According to transition-state theory on optB88-vdW//r²SCAN+rVV10, the reaction [C4H9S]* + Y(MeCp)3 → MeCp* + [C4H9S]Y(MeCp)2 (Y(MeCp)3 = tris(methylcyclopentadienyl)yttrium) at a full inhibitor layer of butanethiol (bound by BuSH → C4H9S* + ½ H2; 5.6 per nm²), less one molecule per cell, on clean (100)-oriented TiN surface (1.78 nm² supercell, gas pressure 10 Pa) (remark: not checked against measurements; from a constrained structure, not a true saddle; the reference layer relaxed to a lower form; with estimated vibrations) has a log10 of the reactive sticking probability at 250 °C of -41.5.
According to r²SCAN+rVV10, bis(cyclopentadienyl)dimethylhafnium adsorbed on a full inhibitor layer of acetylacetone (enol) (bound by Hacac → C5H7O2* + ½ H2; 2.5 per nm²) on bare Ru(0001) (1.57 nm² cell) has a shortest distance from the molecule's H to an inhibitor's O of 2.34 angstrom, a vertical distance of the precursor's Hf above the undisturbed layer's highest heavy atom of 0.4 angstrom and a net charge of the adsorbed molecule by Bader charge analysis of 0.00 e.
At the HSE06-D3(BJ)//r²SCAN+rVV10 level, H2 adsorbed on methylated amorphous SiO2 (a model of SiOCH), with 2.8 Si-CH3 and 1.4 OH per nm², carrying the product of O-H* + Mo(cht)(CO)3 → O-Mo(CO)3(cht·H)* (cell footprint 1.45 nm²) (remark: not checked against measurements; one patch of a glass that a learned potential made; the precursor's own reaction is doubtful; the slab may have a lower form) shows an adsorption energy of the intact molecule, negative when bound of -0.09 eV.
According to transition-state theory on rev-vdW-DF2//r²SCAN+rVV10, the reaction Hf(NMe2)4 → C8H23HfN4* + H* (by C-H scission, on the surface's metal atoms; Hf(NMe2)4 = tetrakis(dimethylamido)hafnium) at a full inhibitor layer of aniline (bound by aniline → C6H6N* + ½ H2; 3.9 per nm²) on bare cubic TaN(100), distorted (1.54 nm² supercell, gas pressure 10 Pa) (remark: not checked against measurements; from a constrained structure, not a true saddle; its electronic state is in doubt; the ideal slab's distortion is peculiar to this cell; with estimated vibrations) has an Arrhenius activation energy of the reaction from the adsorbed state at 250 °C of 2.56 eV, a log10(k/s⁻¹) from the adsorbed state at 250 °C of -18.1 and a log10 of the reactive sticking probability at 250 °C of -32.0.